First-principles data

crystal	space group	system	functional	shortest In–P bond length at peak stress among bonds present in the unstrained crystal [angstrom]	max. In-P interatomic distance at max. stress (zero-strain neighbor list) [angstrom]
indium phosphide	P63mc, #186	B4 structure, fully relaxed (pure) shear in the (0001)[1-100] system	r2SCAN	2.51	2.69